First-principles data

## Pd3Ni5Si8 in Cm, -1.5% uniaxial strain along [001]
DFT (PBE) results
N(E) within ~0.4 eV of E_F: 0.288 states/eV per atom
energy relative to the unstrained structure: 1.592 meV atom⁻¹
uniaxial stress (tension positive): -2.634 GPa

## Co₂NiSi₆ in Cmmm, No. 65
DFT (r2SCAN) results
N(E) within ~0.4 eV of E_F: 0.242 states/eV per atom